DFT results

At the rev-vdW-DF2 level, cyclo[CH2CH2CH2CHCHCH] adsorbed on Co(0001) (remark: this method missed its lab check) shows a ΔE_form (ref. CH4(g) and H2(g)) of 4.39 eV. At the r2SCAN meta-GGA level, interstitial H near the Si(111)/Si3N4 interface (3.3 Å into the amorphous Si3N4 from interface 1, bonded to 1 N at charge +1, bonded to 1 Si at charge -1, Fermi level at the VBM of Si, against H2 molecules) (remark: one site in one model; not checked against measurements) shows a formation energy of the defect with charge q = +1 of 0.00 eV and a formation energy of the defect with charge q = -1 of 1.81 eV. According to HSE06 (relaxed in HSE06), F_i in a-In-Ga-Zn-O (In:Ga:Zn = 1:3:6) (site occupied as fluoride at defect charge -1, Zn cations 2.06, 2.10 and 2.23 Å from F, electron chemical potential at the CBM, ½F2 reference state) (remark: a learned potential made the glass; not checked against measurements; one site in one model) has a formation energy at charge -1 of -3.64 eV. According to DD-PBE0, O_i in a-In-Ga-Zn-O (In:Ga:Zn = 1:3:2) (at a site where it rests at charge 0 as a peroxide ion, with O bonded to Ga at 1.87 Å, Zn at 2.05 Å, and O bonded to Zn at 2.07 Å, In at 2.14 Å, Fermi level at the conduction band minimum, against ½O2) (remark: a learned potential made the glass; not checked against measurements, and a related check on crystals missed; a single hole may be bound too weakly; one site in one model; a lower form of another sort isn't counted) has a formation energy at charge -1 of 0.03 eV. According to r2SCAN meta-GGA, interstitial H near the Si(111)/SiO2 interface (2.0 Å into the amorphous SiO2 from interface 2, bonded to 1 O at charge +1, bonded to 1 H at charge -1, Fermi level at the VBM of Si, against H2 molecules) (remark: one site in one model; the defect moves or rebonds away from this site; not checked against measurements) has a formation energy of the defect with charge q = 0 of 1.20 eV and a formation energy of the defect with charge q = -1 of 1.96 eV. At the HISS level, the N-for-O substitution in amorphous In-Zn oxide with 1 In to every 1 Zn (for E_F at the conduction band minimum and ½N2 and ½O2 reservoirs, at the oxygen site formerly bound to zinc at 1.87 and 1.95 Å and indium at 2.03 Å) (remark: a learned potential made the glass; not checked against measurements, and a related check on crystals missed; a single hole may be bound too weakly; one site in one model) shows a formation energy at charge 0 of 4.45 eV. According to optB88-vdW//rev-vdW-DF2, CH3CH(O)CH2N(CH2)CH2 adsorbate on Ni-terminated δ-Ni2Si(100) (lattice axes b < a < c) (remark: the same calculation in rev-vdW-DF2 missed its lab check) has an E_form using CH4, NH3, H2O and H2 gases as references of 3.60 eV. According to rev-vdW-DF2, CH3CH on Si-terminated CoSi2(111) (remark: this method missed its lab check) has a ΔE_form (ref. CH4(g) and H2(g)) of 1.37 eV. According to RPBE//rev-vdW-DF2, IrH(PF3)2(ads) on IrAl(110) with Al/Ir termination (remark: the same calculation in rev-vdW-DF2 missed its lab check) has a formation energy ΔE_f with respect to solid iridium and gaseous HF, PH3 and H2 of -3.93 eV. According to HISS, the O-site F dopant in amorphous InGaZnO (In/Ga/Zn = 2/1/2) (on a fourfold O site with Zn (2.00, 2.10 Å) and In (2.15, 2.18 Å) neighbors in the pristine host, Fermi energy at the conduction band edge, with respect to ½F2 and ½O2) (remark: a learned potential made the glass; not checked against measurements; one site in one model) has a formation energy at charge +1 of -0.82 eV. At the DD-PBE0 level, self-trapped holes (a peroxide at charge +2) in amorphous In2O3 (on atoms within a few Å of an O site at the top of the valence band, originally bonded to In at 2.03 Å, In at 2.07 Å, In at 2.07 Å, Fermi level at the conduction band minimum, against the perfect film) (remark: a learned potential made the glass; not checked against measurements, and a related check on crystals missed; a single hole may be bound too weakly; one site in one model) shows a formation energy at charge +1 of 1.77 eV. At the RPBE//rev-vdW-DF2 level, CH3N(C)CH3 adsorbed on the Rh (111) facet (remark: the same calculation in rev-vdW-DF2 missed its lab check) shows a formation energy E_f with respect to gaseous CH4, NH3 and H2 of 3.29 eV.